Simulation summary

Pt2Fe3Si2 in C2/m / DFT-PBEsol / D(E) averaged from about 0.4 eV below to about 0.4 eV above EF 0.797 states/eV per atom / spin polarization near EF -38.19 % / GH 67.96 GPa / Young's modulus E in the Hill approximation 183.7 GPa / largest normal-mode wavenumber at the simulation cell's Brillouin-zone center 367.4 cm-1 / largest on-site spin moment 2.148 μB
URhGa in #189 / hybrid DFT (HSE06) / D(E) averaged from about 0.4 eV below to about 0.4 eV above EF 0.494 states/eV per atom / spin polarization near EF 7.61 % / largest on-site spin moment 1.976 μB
La6YAl in #123, V_La[0] (next to 8 La and 4 Y), 32-atom cell / DFT (r2SCAN) / D(E) averaged from about 0.4 eV below to about 0.4 eV above EF 1.357 states/eV per atom
TiMo2Al2 in #127, V_Ti[0], 30-atom cell / hybrid DFT (HSE06) / D(E) averaged from about 0.4 eV below to about 0.4 eV above EF 0.349 states/eV per atom
β-MoB2 in #166, Pd_Mo, 12.5% Pd / AM05 / D(E) averaged from about 0.4 eV below to about 0.4 eV above EF 0.366 states/eV per atom
TaSnS2Se2 in #2 / TM / D(E) averaged from about 0.4 eV below to about 0.4 eV above EF 0.328 states/eV per atom
C14 Laves phase BaMg2 / SCAN / D(E) averaged from about 0.4 eV below to about 0.4 eV above EF 0.784 states/eV per atom
PdNb2Se6 in C2/m / optB88-vdW / D(E) averaged from about 0.4 eV below to about 0.4 eV above EF 0.229 states/eV per atom
BaSc2S3 in #164 / MS-PBEl / D(E) averaged from about 0.4 eV below to about 0.4 eV above EF 0.453 states/eV per atom
Cr4SnSe8 in #216, Sn_Se[0] (3-fold site), 26-atom cell / DFT (r2SCAN) / D(E) averaged from about 0.4 eV below to about 0.4 eV above EF 0.192 states/eV per atom / spin polarization near EF -13.34 % / total magnetic moment per cell 26.08 μB / largest on-site spin moment 3.323 μB
Sc8P3S4 in #12, V_Sc[0] (next to 3 P and 3 S), 30-atom cell / OFR2 / D(E) averaged from about 0.4 eV below to about 0.4 eV above EF 0.391 states/eV per atom
AgCu3Zn4 in P4/mmm / r²SCAN+SOC / D(E) averaged from about 0.4 eV below to about 0.4 eV above EF 0.242 states/eV per atom
Sc5As2Se2 in #64, vanadium substituting for Sc (next to 4 As and 2 Se), 1 in 20 / r²SCAN+SOC / D(E) averaged from about 0.4 eV below to about 0.4 eV above EF 0.710 states/eV per atom
3R-LiTiS2 in R-3m, Br substituting for S, 12.5% Br / DFT-PBEsol / D(E) averaged from about 0.4 eV below to about 0.4 eV above EF 0.529 states/eV per atom
Sn3Si5C3Ge5 in #6, V_Si[0] (site 2 of 5), 32-atom cell / DFT-PBEsol / D(E) averaged from about 0.4 eV below to about 0.4 eV above EF 0.183 states/eV per atom
La3CSb in #221, Y_La, 1 in 24 / HISS / D(E) averaged from about 0.4 eV below to about 0.4 eV above EF 0.548 states/eV per atom
ScMnRuSi2 in I-4m2 / hybrid DFT (HSE06) / D(E) averaged from about 0.4 eV below to about 0.4 eV above EF 0.308 states/eV per atom / spin polarization near EF 5.18 % / largest on-site spin moment 3.584 μB
Ba2PtPd3Ga4 in C222 / DFT (LDA) / D(E) averaged from about 0.4 eV below to about 0.4 eV above EF 0.523 states/eV per atom
pyrite-type IrO2, F_O, 1 in 16 / DFT-PBEsol / D(E) averaged from about 0.4 eV below to about 0.4 eV above EF 0.590 states/eV per atom
Ti5Zn2Ga5 in C2/m / r²SCAN+SOC / D(E) averaged from about 0.4 eV below to about 0.4 eV above EF 0.541 states/eV per atom
TaN in P-62m, Cu substituting for Ta (3-fold site), 1 in 18 / DFT (LDA) / D(E) averaged from about 0.4 eV below to about 0.4 eV above EF 0.201 states/eV per atom
TaPt2S2Se4 in #8 / optB88-vdW / D(E) averaged from about 0.4 eV below to about 0.4 eV above EF 0.383 states/eV per atom
CoAl2 in #123, Cd_Al, 1 in 16 / HSEsol / D(E) averaged from about 0.4 eV below to about 0.4 eV above EF 0.277 states/eV per atom
ordered Zr0.5Ti0.5AsTe in #44 / DFT (LDA) / D(E) averaged from about 0.4 eV below to about 0.4 eV above EF 0.236 states/eV per atom
SrHgSn in Cmc21, neutral C interstitial, 24-atom cell / hybrid DFT (HSE06) (remark: doubtful: the cells may differ in a second way, such as a distortion that only some of them made, so their differences needn't come from the stated change) / D(E) averaged from about 0.4 eV below to about 0.4 eV above EF 0.234 states/eV per atom
Nb2RuIr9 in P4/mmm, neutral Nb vacancy, 48-atom cell / hybrid DFT (HSE06) / D(E) averaged from about 0.4 eV below to about 0.4 eV above EF 0.481 states/eV per atom
Ti2CuPtAl4 in #123 / DFT (r2SCAN) (remark: doubtful: the average over energy may be far from the value at the Fermi level itself, and can even change the other way) / D(E) averaged from about 0.4 eV below to about 0.4 eV above EF 0.434 states/eV per atom
MgLa2Ir4Si3 in #21 / DFT-PBEsol / D(E) averaged from about 0.4 eV below to about 0.4 eV above EF 0.531 states/eV per atom
AgCu4AuSn2 in #38 / DFT (r2SCAN) / D(E) averaged from about 0.4 eV below to about 0.4 eV above EF 0.254 states/eV per atom
YCo4Al in P-6m2, Rh substituting for Co (6-fold site), 1 in 24 / r²SCAN+rVV10 / D(E) averaged from about 0.4 eV below to about 0.4 eV above EF 0.760 states/eV per atom / spin polarization near EF -48.52 % / total magnetic moment per cell 32.26 μB / largest on-site spin moment 1.805 μB
Ti2W in #139 / hybrid DFT (HSE06) / D(E) averaged from about 0.4 eV below to about 0.4 eV above EF 1.142 states/eV per atom
ordered Hf2BiSb0.5P0.5 in #164 / mTASK / D(E) averaged from about 0.4 eV below to about 0.4 eV above EF 0.259 states/eV per atom